DFT results

ordered In₀.₅Ga₀.₅TlSe₂ (P2/m, no. 10), +1.5% equibiaxial strain in (001), other strain components zero; PET-OMAD-S (machine-learned potential); E_strained − E_unstrained: 3.721 meV atom⁻¹; average in-plane stress (σ_xx + σ_yy)/2 (tensile > 0): 1.535 GPa
ordered Al₀.₅Ga₀.₅P (P4̄m2, no. 115), -2.25% axial strain along [110] at fixed cross-section; LDA; E_strained − E_unstrained: 4.303 meV atom⁻¹; stress along the uniaxial loading direction (positive for tension): -3.079 GPa
ordered Na₀.₄Li₀.₆F (I4/mmm, no. 139), biaxial ε_∥ = -1.5%, (001) plane; PBEsol; E_strained − E_unstrained: 1.809 meV atom⁻¹; average in-plane stress (σ_xx + σ_yy)/2 (tensile > 0): -1.929 GPa
cadmium arsenide (CdAs) (Pbca, no. 61), +1.6% equibiaxial strain in (001), other strain components zero; PET-OMAD-S (machine-learned potential); E_strained − E_unstrained: 4.769 meV atom⁻¹; average in-plane stress (σ_xx + σ_yy)/2 (tensile > 0): 1.985 GPa
ordered Cd₀.₂Zn₀.₈Se (I4̄m2, no. 119), biaxial ε_∥ = -2%, (100) plane; Stillinger-Weber (force field); E_strained − E_unstrained: 6.796 meV atom⁻¹; average in-plane stress (σ_xx + σ_yy)/2 (tensile > 0): -2.305 GPa
ordered Si₀.₅Sn₀.₅ (Cm, no. 8), biaxial ε_∥ = -0.75%, (001) plane; PET-OMAD-S (machine-learned potential); E_strained − E_unstrained: 0.874 meV atom⁻¹; average in-plane stress (σ_xx + σ_yy)/2 (tensile > 0): -0.697 GPa
LiSbS₂ (R3̄m, no. 166), +2% [112̄0] uniaxial strain; PET-OMat-S+D3(BJ) (machine-learned potential); E_strained − E_unstrained: 1.840 meV atom⁻¹; stress along the uniaxial loading direction (positive for tension): 1.531 GPa
PtRuGeSi (P2₁, no. 4), biaxial ε_∥ = -1.5%, (010) plane; PET-OMat-S (machine-learned potential); E_strained − E_unstrained: 3.888 meV atom⁻¹; average in-plane stress (σ_xx + σ_yy)/2 (tensile > 0): -2.909 GPa